Br1 Cl1 Pd1 (space group Cc, no. 9), (1,1) superlattice by rev-vdW-DF2 → crystallographic density D_x 4.838 g/cm3, average nearest-neighbor distance 2.378 Å, a 12.39 Å, lattice constant b 3.872 Å, lattice parameter c 6.486 Å, lattice angle β of the conventional cell 102.0 °
Al2Ga2P3As (space group Pm), 2 + 2 superlattice by DFT-PBE → crystallographic density D_x 3.484 g/cm3, average nearest-neighbor distance 2.395 Å, a 7.872 Å, lattice constant b 3.935 Å, lattice parameter c 11.12 Å, lattice angle β of the conventional cell 90.00 °
InAlAsBi (space group Pmm2) by DFT-PBEsol → crystallographic density D_x 5.950 g/cm3, average nearest-neighbor distance 2.609 Å, a 4.340 Å, lattice constant b 4.407 Å, lattice parameter c 6.212 Å, Bi–neighbour distance averaged over the 4 closest atoms 2.775 Å
HfGeO4 (space group Cmmm) by DFT-PBEsol → crystallographic density D_x 7.983 g/cm3, average nearest-neighbor distance 1.937 Å, a 6.500 Å, lattice constant b 6.627 Å, lattice parameter c 3.043 Å, Ge–neighbour distance averaged over the 6 closest atoms 1.933 Å
Ge3 Se2 Sn1 Te2 (space group Pm, no. 6) by rev-vdW-DF2 → crystallographic density D_x 5.733 g/cm3, average nearest-neighbor distance 2.685 Å, a 4.639 Å, lattice constant b 4.089 Å, lattice parameter c 11.45 Å, lattice angle β of the conventional cell 90.12 °
ordered PbSe0.5S0.5 (space group P4/nmm, no. 129), (2,2) superlattice by DFT-PBE → crystallographic density D_x 7.621 g/cm3, average nearest-neighbor distance 3.009 Å, a 4.323 Å, lattice parameter c 12.25 Å, S–neighbour distance averaged over the 6 closest atoms 3.038 Å, Se–neighbour distance averaged over the 6 closest atoms 3.080 Å
ordered SnTe0.5S1.5 (space group C2, no. 5) by DFT (r2SCAN) → crystallographic density D_x 3.959 g/cm3, average nearest-neighbor distance 2.473 Å, a 11.60 Å, lattice constant b 6.008 Å, lattice parameter c 6.324 Å, lattice angle β of the conventional cell 118.6 °
C1 N1 Nb1 Zr1 (space group P4mm, no. 99), (2,2) superlattice by DFT-PBE → crystallographic density D_x 7.395 g/cm3, average nearest-neighbor distance 2.245 Å, a 3.219 Å, lattice parameter c 9.108 Å, N–neighbour distance averaged over the 6 closest atoms 2.288 Å, C–neighbour distance averaged over the 6 closest atoms 2.266 Å
C3 N3 Nb5 Ta1 (space group P31m, no. 157), (1,1) superlattice by DFT (r2SCAN) → crystallographic density D_x 9.185 g/cm3, average nearest-neighbor distance 2.206 Å, a 5.246 Å, lattice parameter c 5.488 Å, N–neighbour distance averaged over the 6 closest atoms 2.243 Å, C–neighbour distance averaged over the 6 closest atoms 2.202 Å
C2 N4 Nb3 Ta3 (space group Pmm2, no. 25), (2,2) superlattice by DFT-PBEsol → crystallographic density D_x 11.51 g/cm3, average nearest-neighbor distance 2.209 Å, a 2.964 Å, lattice constant b 8.564 Å, lattice parameter c 10.25 Å, Nb–neighbour distance averaged over the 6 closest atoms 2.231 Å
Gd1 O3 Sc1 (space group P-3m1, no. 164), (2,2) superlattice by DFT-PBE → crystallographic density D_x 6.487 g/cm3, average nearest-neighbor distance 2.228 Å, a 3.587 Å, lattice parameter c 11.50 Å, Gd–neighbour distance averaged over the 7 closest atoms 2.383 Å, Sc–neighbour distance averaged over the 7 closest atoms 2.279 Å [experimental value: Gd1 O3 Sc1 (perovskite, Pnma): density = 6.638 g/cm³ (from unit-cell volume)]
CoNiGe4 (space group P4/mmm) by DFT-PBEsol → crystallographic density D_x 7.636 g/cm3, average nearest-neighbor distance 2.427 Å, a 3.975 Å, lattice parameter c 5.616 Å, Ge–neighbour distance averaged over the 10 closest atoms 2.659 Å
ordered SrSe0.5S0.5 (space group P4/nmm, no. 129), (4,4) superlattice by DFT-PBE → crystallographic density D_x 4.018 g/cm3, average nearest-neighbor distance 3.045 Å, a 4.376 Å, lattice parameter c 24.71 Å, Se–neighbour distance averaged over the 6 closest atoms 3.116 Å, S–neighbour distance averaged over the 6 closest atoms 3.069 Å
ordered In0.5Ga0.5Sb (space group P3m1, no. 156), (2,2) superlattice by DFT-PBEsol → crystallographic density D_x 5.657 g/cm3, average nearest-neighbor distance 2.710 Å, a 4.451 Å, lattice parameter c 14.65 Å, Ga–neighbour distance averaged over the 4 closest atoms 2.687 Å, In–neighbour distance averaged over the 4 closest atoms 2.781 Å
Ge2 S1 Se1 Sn2 Te2 (space group Pm, no. 6), (4,4) superlattice by rev-vdW-DF2 → crystallographic density D_x 5.673 g/cm3, average nearest-neighbor distance 2.713 Å, a 4.612 Å, lattice constant b 4.137 Å, lattice parameter c 22.98 Å, lattice angle β of the conventional cell 90.38 °
Nb1 S3 Se2 Ta2 Te3 W1 (space group P3m1, no. 156), (1,1) superlattice by rVV10 → crystallographic density D_x 7.578 g/cm3, average nearest-neighbor distance 2.618 Å, a 3.497 Å, lattice parameter c 26.39 Å, W–neighbour distance averaged over the 6 closest atoms 2.678 Å, Nb–neighbour distance averaged over the 6 closest atoms 2.537 Å